Simulation summary

## MoNb₂N₃ (Immm, No. 71)
MACE-MPA-0 (machine-learned potential) results
remark: without LO-TO splitting
highest zone-center phonon: 563 cm⁻¹